Calculated properties

aq. reaction producing Si(OH)₂(NH₂)(SiH₃) + H₂O from SiH(OH)(NH₂)(SiH₃) + H₂O₂, 1 molar in pure water, molecules treated as undissociated, explicit solvent omitted by PBE0-D3(BJ)/SMD//B3LYP-D4 (remark: checked against only a few measurements) → Δ_rG(25 °C) -437.2 kJ mol⁻¹
aq. reaction producing SiH₃(NH₂) + SiF(NH₂)(NHSiH₃)₂ from SiF(NHSiH₃)₃ + NH₃, 1 molar in pure water, molecules treated as undissociated, explicit solvent omitted by DLPNO-CCSD(T)/CBS//B3LYP-D4 plus ωB97M-V/SMD solvation (remark: checked against only a few measurements) → Δ_rG(25 °C) 9.3 kJ mol⁻¹
aq. reaction producing H₂O + Si(GeH₃)₃(OGeH₃) from H₂O₂ + Si(GeH₃)₄, 1 molar in pure water, molecules treated as undissociated, explicit solvent omitted by ωB97M-V/SMD//B3LYP-D4 (remark: checked against only a few measurements) → Δ_rG(25 °C) -399.2 kJ mol⁻¹, electronic energy of reaction -411.0 kJ mol⁻¹
aq. reaction producing AsH₂Cl + GaCl(OH)₂(H₂O) from Cl₂ + Ga(OH)₂(AsH₂)(H₂O), 1 molar in pure water, molecules treated as undissociated, explicit solvent omitted by PBE0-D3(BJ)/SMD//B3LYP-D4 (remark: checked against only a few measurements) → Δ_rG(25 °C) -272.1 kJ mol⁻¹